GaInO4Zn (#160), Ti_Zn, ordered model, charge +2 by PBEsol (remark: its small supercell probably lowers the symmetry) -> Ti–O distance to the 3 nearest O neighbors 1.86 Å, Ti–O stretching force constant for the 3 nearest O neighbors 13.2 eV/Å², interatomic distance r(Ti–O) to the 4th closest O atom 1.87 Å, bond-stretching force constant k between Ti and its 4th closest O atom 11.2 eV/Å², interatomic distance r(Ti–O) to the 5th closest O atom 2.31 Å, bond-stretching force constant k between Ti and its 5th closest O atom -0.9 eV/Å²
amorphous SiO2 with 4.1 OH per nm², reaction O-H* + HfCp2Cl2 → O-Hf(C5H5)2Cl* + HCl (HfCp2Cl2 = dichlorobis(cyclopentadienyl)hafnium), 1.45 nm² cell, gas at 10 Pa by transition-state theory on r²SCAN+rVV10 (remark: this method missed its lab check on sticking probabilities; a lower path may exist; one patch of a glass that a learned potential made; the adsorbed and transition states count from slightly different forms of the surface; the slab has a lower form) -> Arrhenius activation energy at 250 °C, relative to the adsorbed state 0.79 eV, lg(A/s⁻¹) for the forward reaction of the adsorbed reactant, T = 250 °C 11.3, decadic logarithm of the rate coefficient in s⁻¹ for reaction out of the adsorbed state at 250 °C 3.7